DFT results

Calculations on PtAu in R-3m, #166 (-1.6% biaxial strain in the (0001) plane) with DFT (PBEsol) yield a lattice parameter a of 2.772 Å, a c-axis lattice parameter of 14.34 Å, a crystallographic density D_x of 20.47 g/cm³, a ⟨d_NN⟩ of 2.772 Å, a smallest first-neighbour distance of gold of 2.772 Å and a first-shell Au bond distance (max.) of 2.876 Å.